- interstitial C near the interface of SiO2 on the polar faces of 4H-SiC (model 3), 3.6 Å into the 4H-SiC from interface 2, the C face, (000-1), of 4H-SiC against SiO2, bonded to 1 C + 3 Si at charge +2, bonded to 1 C + 3 Si at charge -2: HSE06 (remark: one site in one model; this method missed its lab check) C-13 isotropic hyperfine constant (A_iso) on the maximum-spin atom, charge state +1 57.7 MHz